First-principles data

We ran r2SCAN+rVV10 on an N dangling bond (backed by two Si) near the interface of Si3N4 on the polar faces of GaN (3.3 Å into the amorphous Si3N4 from interface 2, the N face, (000-1), of GaN against Si3N4, total charge 0, reaction: N• + H2 → N-H + H) (remark: one path at one site in one model; the released atom ends up bonded, not free; more than one step, with one saddle converged; not checked against measurements) and found that its energy of the transition state relative to the neutral dangling bond alone and H2 in the gas is 0.55 eV.